{"compound": "H₂O + Si(OH)₃(OHf(OH)₃) → Si(OH)₄ + Hf(OH)₄ (in water)", "system": "undissociated solutes at 1 mol L⁻¹ in pure water, no explicit solvent molecules", "method": "PBE0-D3(BJ)/SMD//B3LYP-D4", "remark": "checked against only a few measurements", "Δ_rG(25 °C) [kJ/mol]": 15.4}
{"compound": "zinc-blende silicon carbide", "system": "chlorine-for-carbon substitution, charge state +3, free-carrier scattering neglected", "method": "HSE06 (partly with r2SCAN force constants) + T-matrix and Boltzmann transport", "remark": "the same calculation in r2SCAN missed its lab check on dopants that give free carriers; the defect's scattering is probably a little low; may not be converged in the phonon mesh; from a small supercell, whose images affect the defect strongly", "phonon thermal conductivity at 300 K and a defect density of 1 × 10¹⁷ cm⁻³ [W/(m K)]": 540, "phonon thermal conductivity at 300 K and a defect density of 1 × 10¹⁸ cm⁻³ [W/(m K)]": 527, "lattice thermal conductivity κ_l (300 K, 1e19 defects/cm³) [W/(m K)]": 446, "phononic thermal conductivity at 300 K with 1 × 10²⁰ defects per cubic centimeter [W/(m K)]": 265, "lattice thermal conductivity κ_L (300 K, 1e21 defects/cm³) [W/(m K)]": 124}
{"compound": "bare (100)-oriented silicon surface with asymmetric dimers in a primitive (2×2) pattern", "system": "surface Si atom (bonded to H and 3 Si; 0.3 Å below the adsorbate-free surface's top heavy atom) beside reacted HF (split into F (on Si) and H (on Si)), surface coverage 0.85 nm⁻²", "method": "r2SCAN+rVV10", "remark": "other products may be lower", "interatomic distance between bonded Si and H atoms [Å]": 1.49, "shortest Si–Si bond length [Å]": 2.36, "largest bonded Si–Si distance [Å]": 2.40}
{"compound": "amorphous-phase In₂O₃", "system": "In atom (bonded to 6 O; 3.94 Å from the defect) at an O vacancy (charge 0; the missing O was bonded to 4 In; nearest metals In at 1.8 Å, In at 2.0 Å, In at 2.6 Å, In at 3.0 Å and In at 3.7 Å)", "method": "r2SCAN", "remark": "such values missed their lab check, which had only other elements; a learned potential made the glass; it may ionize in a larger cell", "¹¹⁵In quadrupolar coupling constant C_Q [MHz]": -174, "EFG asymmetry parameter η": 0.45}
{"compound": "AlH₂(N(CH₃)₃)(ads) → AlH₂(ads) + N(CH₃)₃(ads) on Al₃Sc(111) (Al/Sc-terminated)", "method": "r2SCAN+rVV10//rev-vdW-DF2", "remark": "this method puts whole depositions too far uphill", "reaction energy relative to isolated adsorbed species, without coadsorbate interactions [eV]": 0.08}
{"compound": "Mg and Ta co-doped wurtzite AlN (16.7% and 8.33% of cation sites, respectively)", "system": "(0001) film, equibiaxial strain +1%, one SQS realization (Al₃₆Mg₈Ta₄N₄₈), single polarization domain", "method": "r2SCAN+rVV10", "remark": "not checked against measurements", "elastic modulus C11 [GPa]": 326, "elastic modulus C12 [GPa]": 123, "elastic modulus C13 [GPa]": 111, "elastic modulus C33 [GPa]": 256, "elastic modulus C44 [GPa]": 109}
{"compound": "hydroxylated α-cristobalite SiO₂(101) with 4.9 single silanols per nm²", "system": "etch step (*O)SiF3 + H2O(g) → *OH + SiF3(OH)(g) (H2O breaking the last Si-O back bond; once the site has reacted with 2 HF), surface unit cell of 1.63 nm²", "method": "HSE06-D3(BJ)//r2SCAN+rVV10", "remark": "not checked against measurements", "adsorption energy of the reactant in the initial state, negative when bound [eV]": -0.62, "reaction energy at infinite separation of both reactants and products [eV]": 0.23, "reaction energy from the separated reactants to the adsorbed products, before desorption [eV]": -0.30, "desorption energy of the gaseous reaction product [eV]": 0.53}
{"compound": "bare Ru(0001)", "system": "reaction HfI4 → HfI4* (between the inhibitors) at a full inhibitor layer of butanal (bound by butanal → C4H7O* + ½ H2; 3.8 per nm²), 1.57 nm² cell, gas at 10 Pa", "method": "transition-state theory on r2SCAN+rVV10", "remark": "not checked against measurements; from a constrained structure, not a true saddle; the inhibitors move aside, over an unknown barrier; the top may be a constrained point on the way into the layer; with estimated vibrations", "log10 A (s⁻¹), reaction from the adsorbed state, 250 °C": 12.1, "log k (base 10, k in s⁻¹) for the surface reaction from the adsorbed state at 250 °C": 8.7}
{"compound": "Re(O)H → ReH + O (gas phase)", "method": "CCSD(T)//ωB97X-D3(BJ)", "remark": "not checked against measurements; some of this molecule's thresholds have a large triples correction; includes a large, rough spin-orbit shift; a ground state's spin is unsure", "bond strength (BDE, 0 K) [eV]": 6.34}
{"compound": "gaseous MoO2Cl2(AsH3)", "system": "name: (arsine)dichlorodioxomolybdenum", "method": "ωB97X-D3(BJ)", "zero-point energy correction [eV]": 0.939}
{"compound": "wurtzite zinc oxide", "system": "aluminum-for-zinc substitution next to the zinc vacancy, charge +1, spin 1, about Cs symmetry, nucleus: Zn with 4 O at 1.94 to 2.00 Å, 2.0 Å from the atom with the most spin, mean of 2 alike, the higher in isotropic coupling's size of 2 such", "method": "HSE06", "⁶⁷Zn quadrupolar coupling constant C_Q [MHz]": 17.1, "EFG asymmetry parameter η": 0.26, "net spin within the atom's Voronoi cell [electrons]": 0.006, "spin-up minus spin-down s occupation in the atom's PAW sphere [electrons]": -0.005, "l = 1 component of the spin population in the atom's PAW sphere [electrons]": -0.006, "d-orbital spin population in the atom's PAW sphere [electrons]": 0.017}
{"compound": "Cu(111) (clean surface)", "system": "reaction Ru(dmbd)(CO)3 → Ru(CO)3* + dmbd* (Ru(dmbd)(CO)3 = tricarbonyl(2,3-dimethylbutadiene)ruthenium) at a full inhibitor layer of butylphosphonic acid (bound by BuPO3H2 → PC4H10O3* + ½ H2; 5.4 per nm²), less one molecule per cell,, 1.48 nm² supercell, gas pressure 10 Pa", "method": "transition-state theory on r2SCAN+rVV10", "remark": "not checked against measurements; a surface atom is drawn up, over an unknown barrier; from a constrained structure, not a true saddle; the inhibitors move aside, over an unknown barrier; the reference layer relaxed to a lower form; with estimated vibrations", "log10 A (s⁻¹), reaction from the adsorbed state, 250 °C": 11.1, "log k (base 10, k in s⁻¹) for the surface reaction from the adsorbed state at 250 °C": -27.8}